With TM, we obtain for SrCa2Cd [No. 99] (remark: doubtful) a mean Fermi velocity of 3.483 10⁵ m/s.
With DFT (PBEsol), we obtain for Hf3Ag [P4/mmm] (remark: doubtful) a mean Fermi velocity of 2.633 10⁵ m/s.
With r2SCAN meta-GGA, we obtain for MgHfZrZn [P4mm] (remark: doubtful) a mean Fermi velocity of 3.607 10⁵ m/s.
Calculations on Ba3La [No. 221] with HSE06 hybrid DFT yield a mean Fermi velocity of 2.146 10⁵ m/s.
With HSE06 hybrid DFT, we obtain for gold [No. 166] (remark: doubtful) a mean Fermi velocity of 15.48 10⁵ m/s.
With r2SCAN meta-GGA, we obtain for PdV [Pm-3m] (remark: doubtful) a mean Fermi velocity of 3.483 10⁵ m/s and a spin polarisation near the Fermi level of 43.56 %.
Calculations on MoAl2Cu [No. 123] with MS-B86bl (remark: doubtful) yield a mean Fermi velocity of 5.438 10⁵ m/s.
With r2SCAN meta-GGA, we obtain for Cu3Pt [No. 221] (remark: doubtful) a mean Fermi velocity of 5.547 10⁵ m/s.
With mBEEF, we obtain for AuPd2In [No. 139] (remark: doubtful) a mean Fermi velocity of 10.20 10⁵ m/s.
Calculations on PtCdAgZn [No. 99] (on the lattice of PtAuAgZn) with rSCAN (remark: doubtful) yield a mean Fermi velocity of 8.732 10⁵ m/s.
With optB88-vdW, we obtain for LaTi2Zn [No. 123] (on the lattice of LaSc2Zn) a mean Fermi velocity of 1.653 10⁵ m/s.
Calculations on Y2PdAg [No. 123] (+2% biaxial strain in the (110) plane, other dimensions held) with DFT (PBEsol) (remark: doubtful) yield a mean Fermi velocity of 4.652 10⁵ m/s and an energy relative to the unstrained cell of 9.623 meV/atom.
Calculations on La3Ge [Pm-3m] with DFT-LDA (remark: doubtful) yield a mean Fermi velocity of 3.523 10⁵ m/s.
Calculations on Y2TeSe [No. 160] (-1.5% uniaxial strain along [11-20]) with r2SCAN+SOC (remark: doubtful) yield a mean Fermi velocity of 2.939 10⁵ m/s.
Calculations on HfCu2Zn [No. 123] with r2SCAN+SOC (remark: doubtful) yield a mean Fermi velocity of 4.145 10⁵ m/s.
Calculations on BaTeSe2 [No. 99] (-2% biaxial strain in the (001) plane) with HSE03 yield a mean Fermi velocity of 4.439 10⁵ m/s.